Computed values

formula  space group  case  method  result
B20 RuGe  P213  Br substituting for Ge, 1 in 16  DFT (r2SCAN)  a-axis lattice constant 4.885 Å; doped-site bond distance d_avg, averaged over the 13 nearest neighbours 2.897 Å; ΔV/V (per-atom volumes) 1.912 %
YInO3  P63cm  V substituting for In, 1 in 6  hybrid DFT (HSE06)  a-axis lattice constant 6.237 Å; cell parameter along the c axis 12.20 Å; doped-site bond distance d_avg, averaged over the 5 nearest neighbours 1.992 Å; ΔV/V (per-atom volumes) -1.696 %
Tl3NbS4  I-43m, No. 217  mercury at the thallium position, 8.33% Hg doping  DFT (r2SCAN)  a-axis lattice constant 7.699 Å; doped-site bond distance d_avg, averaged over the 4 nearest neighbours 2.973 Å; ΔV/V (per-atom volumes) -1.265 %
Ga3AlN3P  P3m1, No. 156  -  DFT (r2SCAN)  a-axis lattice constant 3.316 Å; cell parameter along the c axis 21.93 Å
Ag2CdSnSe4  Pm, No. 6  -  DFT (r2SCAN)  a-axis lattice constant 7.062 Å; lattice constant b 4.228 Å; cell parameter along the c axis 7.574 Å
BaMg2Au2  I4/mmm, No. 139  -  DFT (r2SCAN)  a-axis lattice constant 4.469 Å; cell parameter along the c axis 12.66 Å
Pt5Al3  Pbam  Tl substituting for Al (next to 2 Al and 10 Pt), 1 in 12  DFT (r2SCAN)  a-axis lattice constant 5.449 Å; lattice constant b 10.90 Å; cell parameter along the c axis 3.996 Å; doped-site bond distance d_avg, averaged over the 12 nearest neighbours 2.876 Å; ΔV/V (per-atom volumes) 2.077 %
Hf3ZrS7Te  P3m1  Se substituting for S (site 4 of 7), 1 in 28  r2SCAN+D3(BJ)  a-axis lattice constant 3.674 Å; doped-site bond distance d_avg, averaged over the 3 nearest neighbours 2.670 Å; ΔV/V (per-atom volumes) 0.434 %
Ti3Ga2N  P4132  P substituting for N, 1 in 4  DFT (r2SCAN)  a-axis lattice constant 6.954 Å; doped-site bond distance d_avg, averaged over the 6 nearest neighbours 2.357 Å; ΔV/V (per-atom volumes) 5.350 %
HfTaS2Te2  P3m1  -  r2SCAN+D3(BJ)  a-axis lattice constant 3.652 Å; cell parameter along the c axis 12.78 Å
Hf5Si3  P63/mcm, No. 193  calcium at the hafnium position (15-fold site), 1 in every 20 substituted  DFT (r2SCAN)  a-axis lattice constant 7.880 Å; cell parameter along the c axis 5.527 Å; doped-site bond distance d_avg, averaged over the 15 nearest neighbours 3.244 Å; ΔV/V (per-atom volumes) 1.466 %
silicon(IV) selenide (SiSe2)  P21/c, No. 14  tellurium at the selenium position (site 3 of 4), 1 in every 32 substituted  r2SCAN+D3(BJ)  a-axis lattice constant 6.329 Å; lattice constant b 17.01 Å; cell parameter along the c axis 6.223 Å; doped-site bond distance d_avg, averaged over the 2 nearest neighbours 2.492 Å; ΔV/V (per-atom volumes) 1.223 %